Calculated properties

Crystal; System; Functional; Remark; Activation energy relative to the separately adsorbed reactants [eV]
surface reaction CCHCHCHCHC(ads) + O(ads) → CCHCHCCHC(ads) + OH(ads) on Ru(0001); -; r2SCAN+rVV10//rev-vdW-DF2; the same calculation in rev-vdW-DF2 missed its lab check; 1.81
the reaction acac* + NH3* → Hacac* + NH2* on Mo(321); Hacac: acetylacetone (enol), acac: acetylacetonate; r2SCAN+rVV10//rev-vdW-DF2; the same calculation in rev-vdW-DF2 missed its lab check; 0.88